Formula, Symmetry, Case, Method, Remark, Result
(100) Cu2GeSeTe2 surface, Imm2, film 4.2 angstroms in thickness, HSE12s, doubtful: this k-mesh is coarse for a metal, ionization energy 5.40 eV
Ni2Si, P-62m, "As on the Si site (AsSi) (11-fold site), substitution level 1/9", DFT-r2SCAN, -, substitutional energy 0.90 eV
(11-20) MgHgS2 surface, R-3m, film 5.9 angstroms in thickness, DFT-HSE06, -, calculated min. direct gap 2.909 eV
(110) RuNi4Ga5 surface, P4/mmm, film 4.2 angstroms in thickness, DFT-r2SCAN, -, calculated energy band gap 0.00 eV